Computed values

Formula & Theory & Conduction band lineup (second layer measured from the first layer) [eV] & Valence band lineup (first layer measured from the second layer) [eV] & Calculated bandgap of the first layer [eV] & Calculated bandgap of the second layer [eV] \\
\hline
interface of CdS with MgS₁₋ₓTeₓ (x = 0.25) (substrate: InP(001)) & HSE06 + spin-orbit coupling & 1.380 & -0.384 & 2.092 & 3.087 \\